Calculated properties

1. oxygen vacancy (V_O) close to the interface between amorphous HfO2 and amorphous Al2O3, 1.9 Å into the amorphous HfO2 from interface 1, at a site bonded to 3 Hf: HSE06 hybrid DFT (remark: one site in one model; a metastable level; this method missed its lab check) (+1/0) charge transition level above the a-HfO2 VBM 3.94 eV, E_c − E(+1/0), amorphous HfO2 1.61 eV, (+1/0) charge transition level above the a-Al2O3 VBM 4.10 eV, E_c − E(+1/0), amorphous Al2O3 1.33 eV, (0/-1) charge transition level above the a-HfO2 VBM 4.45 eV, E_c − E(0/-1), amorphous HfO2 1.10 eV
2. an O vacancy with added H near the interface of amorphous HfO2 on amorphous SiO2, 1.5 Å into the amorphous SiO2 from interface 1: TASK (remark: one site in one model; a metastable level in HSE06; the defect moves or rebonds away from this site; includes a wider rearrangement of the stack; the same calculation in HSE06 missed its lab check) (0/-1) charge transition level above the a-HfO2 VBM 3.17 eV